{"formula": "SiAs2S5", "sg": "P21/c", "xc": "r2SCAN+rVV10", "atomic volume [Å³/atom]": 24.2}